{"compound": "a single Zn adatom on Rh(110)", "method": "transition-state theory on r2SCAN+rVV10 with PBEsol's prefactor", "remark": "this method missed its lab check on barriers; the slab's magnetism may be an artefact; the prefactor is assumed, and may be tenfold off", "rate per path of exchange with a surface atom (25 °C) [s⁻¹]": 1.5, "rate per path of exchange with a surface atom (100 °C) [s⁻¹]": 420, "rate per path of exchange with a surface atom (250 °C) [s⁻¹]": 250000, "rate per path of exchange with a surface atom (400 °C) [s⁻¹]": 8.9e+06}